Ru (elemental ruthenium) in P6₃/mmc, cleavage through a sheet of Fe on Ru sites in the (0001) plane, Fe areal density 3.95 nm⁻², i.e. 1 per 4 in-plane primitive cells, uncharged cell, interlayer spacing 2.13 Å at the cut
functional: r2SCAN
remark: not checked against measurements
change in the rigid work of separation per Fe atom (from the pure crystal's): -0.55 eV
peak traction (in rigid separation): 37.2 GPa
relative change in the peak traction (from the pure crystal's): -6.1 %

Rh (elemental rhodium) in Fm-3m, cleavage through a sheet of Fe on Rh sites in the (111) plane, Fe areal density 4.0 nm⁻², i.e. 1 per 4 in-plane primitive cells, uncharged cell, interlayer spacing 2.19 Å at the cut
functional: PBEsol on rescaled r2SCAN geometries
remark: not checked against measurements
change in the rigid work of separation per Fe atom (from the pure crystal's): 0.04 eV
peak traction (in rigid separation, estimated at r2SCAN's peak opening): 36.9 GPa
relative change in the peak traction (from the pure crystal's, estimated at r2SCAN's peak opening): -2.4 %